Calculated properties

[PET-MAD-S 1.6 (machine-learned potential)] GeSi3O8 (C2, no. 5), +4.5% biaxial strain parallel to (001): strain energy = 9.832 meV/atom, half-trace of the in-plane stress tensor (compression negative) = 2.267 GPa
[DFT-PBE] PdNi7Si8 (Pm, no. 6), -1% biaxial strain parallel to (010): volume = 12.5 Å^3/atom